| formula | space group | system | method | remark | result |
|---|---|---|---|---|---|
| cubic Cr₃Co | Pm3̄n, No. 223 | - | GGA-PBEsol | - | average DOS within approximately ±0.4 eV of the Fermi level 1.353 states/eV per atom; spin polarization P close to the Fermi level -2.09 %; maximum local spin moment 0.700 Bohr magnetons |
| rhombohedral Ca₃Pt₂Ni₇ | R3̄m, No. 166 | Ni_Pt⁰, 36-atom simulation cell | HSE12 | - | average DOS within approximately ±0.4 eV of the Fermi level 0.241 states/eV per atom; spin polarization P close to the Fermi level -17.01 %; maximum local spin moment 1.006 Bohr magnetons |
| rhombohedral ordered Ge₀.₅Si₃.₅C | R3m, No. 160 | Cᵢ⁰, 30-atom simulation cell | HSE | - | average DOS within approximately ±0.4 eV of the Fermi level 0.058 states/eV per atom |
| Nb2Cr6Sn | Immm | - | r²SCAN | - | average DOS within approximately ±0.4 eV of the Fermi level 0.754 states/eV per atom; formation energy referenced to the I4/mmm phases of Nb₈Sn and Cr₈Sn 22.74 meV/atom |
| FeB-type TiB | - | Se_B, 1 of 16 replaced | r²SCAN | - | average DOS within approximately ±0.4 eV of the Fermi level 0.458 states/eV per atom |
| rhombohedral Ba₃SbO₆ | R3̄, No. 148 | - | rev-vdW-DF2 | - | average DOS within approximately ±0.4 eV of the Fermi level 0.895 states/eV per atom |
| tetragonal ScPt₁₂Sn₃ | P4/mmm, No. 123 | Va_Pt⁰ (site 5 of 5), 32-atom simulation cell | DFT-LDA | - | average DOS within approximately ±0.4 eV of the Fermi level 0.440 states/eV per atom |
| TiAu2 | I4/mmm | Rh substituting for Ti, 1 in 9 | r²SCAN | - | average DOS within approximately ±0.4 eV of the Fermi level 0.585 states/eV per atom; spin polarization P close to the Fermi level 21.65 %; maximum local spin moment 0.849 Bohr magnetons |
| InAl3N3P | P3m1 | - | mBEEF | - | average DOS within approximately ±0.4 eV of the Fermi level 0.060 states/eV per atom |
| USb | Pm-3m | Bi substituting for Sb, 1 in 16 | MGGAC | - | average DOS within approximately ±0.4 eV of the Fermi level 1.139 states/eV per atom; spin polarization P close to the Fermi level 76.05 %; net μ_spin per cell 48.31 Bohr magnetons; maximum local spin moment 2.880 Bohr magnetons |
| tetragonal CaRuCoSi₂ | I4̄m2, No. 119 | Va_Ca⁰, 25-atom simulation cell | r2SCAN-L | - | average DOS within approximately ±0.4 eV of the Fermi level 0.493 states/eV per atom |
| hexagonal La₇Ir₃ | P6₃mc, No. 186 | Hᵢ⁰, 40-atom simulation cell | HSEsol | - | average DOS within approximately ±0.4 eV of the Fermi level 0.834 states/eV per atom |
| orthorhombic BaCu₂Si | Pmmn, No. 59 | - | r2SCAN+D3(BJ)+SOC | - | average DOS within approximately ±0.4 eV of the Fermi level 0.376 states/eV per atom |
| rhombohedral ordered Hf₀.₂₅Zr₀.₇₅C | R3̄m, No. 166 | - | HSE | - | average DOS within approximately ±0.4 eV of the Fermi level 0.108 states/eV per atom |
| tetragonal ordered Zr₀.₅Ti₁.₅Ru | P4/mmm, No. 123 | - | MS-B86bl | - | average DOS within approximately ±0.4 eV of the Fermi level 0.733 states/eV per atom |
| trigonal AuAg | P3̄m1, No. 164 | Au_Ag⁰, 36-atom simulation cell | r2SCAN+D4 | doubtful | average DOS within approximately ±0.4 eV of the Fermi level 0.322 states/eV per atom |
| tetragonal Ca₈PdAu₅ | I4̄, No. 82 | Caᵢ⁰, 28-atom simulation cell | TM | - | average DOS within approximately ±0.4 eV of the Fermi level 0.570 states/eV per atom |
| β1-Cu₃Al | - | Mg_Al, 1 of 8 replaced | GGA-PBEsol | - | average DOS within approximately ±0.4 eV of the Fermi level 0.273 states/eV per atom |
| tetragonal Nb₃Si₂ | P4/mbm, No. 127 | Ca_Nb (6-fold site), 1 of 18 replaced | rMS-RPBEl | - | average DOS within approximately ±0.4 eV of the Fermi level 0.502 states/eV per atom |
| trigonal TaPt₃Se₆Te₂ | P3m1, No. 156 | Ga_Pt (site 1 of 3), 1 of 9 replaced | BEEF-vdW | - | average DOS within approximately ±0.4 eV of the Fermi level 0.401 states/eV per atom |
| GeSbTe3 | Cm | - | DFT-LDA | - | average DOS within approximately ±0.4 eV of the Fermi level 0.533 states/eV per atom |
| SrAu2Cu | R-3m | Ag substituting for Cu, 1 in 8 | BEEF-vdW | - | average DOS within approximately ±0.4 eV of the Fermi level 0.283 states/eV per atom |
| tetragonal La₃ScSn₁₂ | P4/mmm, No. 123 | - | BEEF-vdW | - | average DOS within approximately ±0.4 eV of the Fermi level 0.598 states/eV per atom |
| trigonal ScCuGe | P31m, No. 157 | Sn_Ge (next to 3 Cu and 6 Sc), 1 of 9 replaced | GGA-PBEsol | - | average DOS within approximately ±0.4 eV of the Fermi level 0.242 states/eV per atom |
| La2Pt6Pd2P | Cm | neutral Pt vacancy (8-fold site), 33-atom cell | GGA-PBEsol | - | average DOS within approximately ±0.4 eV of the Fermi level 0.488 states/eV per atom |
| HfPd14Ag | P4/mmm | neutral Pd vacancy (site 3 of 5), 32-atom cell | HSE | - | average DOS within approximately ±0.4 eV of the Fermi level 0.751 states/eV per atom |
| Hf4ZnGa | P4/mcc | - | GGA-PBEsol | - | average DOS within approximately ±0.4 eV of the Fermi level 1.054 states/eV per atom; Voigt–Reuss–Hill shear modulus 47.46 GPa; isotropic Young's modulus in the Voigt–Reuss–Hill (VRH) scheme 126.0 GPa; C11 184.2 GPa; C12 78.63 GPa; C13 104.3 GPa |
| orthorhombic SrFe₂OS₂ | Pmmn, No. 59 | Ga_Fe, 12.5% Ga doping | MGGAC | not the ground state | average DOS within approximately ±0.4 eV of the Fermi level 0.236 states/eV per atom; spin polarization P close to the Fermi level -99.99 %; net μ_spin per cell 27 Bohr magnetons; maximum local spin moment 3.519 Bohr magnetons |
| Zr3Ti3CoSe2 | P-62m | - | mBEEF | - | average DOS within approximately ±0.4 eV of the Fermi level 0.765 states/eV per atom |
| Mg2Pt4AlSi3 | P-4m2 | neutral Al-on-Mg antisite, 40-atom cell | r2SCAN+SOC | - | average DOS within approximately ±0.4 eV of the Fermi level 0.372 states/eV per atom |
| HfZrSn | P31m | Ti substituting for Hf, 1 in 9 | GGA-PBEsol | - | average DOS within approximately ±0.4 eV of the Fermi level 0.626 states/eV per atom |
| rhombohedral IrCo | R3m, No. 160 | Ru_Co (site 4 of 4), 6.25% Ru doping | r²SCAN | not the ground state | average DOS within approximately ±0.4 eV of the Fermi level 1.040 states/eV per atom; spin polarization P close to the Fermi level -31.83 %; maximum local spin moment 2.070 Bohr magnetons |